Computed values

rocksalt tin monophosphide, monocrystalline with (111) top facet, current flow along [10-1], zero surface specularity
functional: r2SCAN + a Boltzmann size-effect model
remark: not checked against measurements; its bulk resistivity comes from a calculation that missed its lab check
resistivity at 295 K for a film thickness of 5 nm: 21.1 μΩ·cm
resistivity at 295 K for a film thickness of 10 nm: 15.0 μΩ·cm
resistivity at 295 K for a film thickness of 20 nm: 11.8 μΩ·cm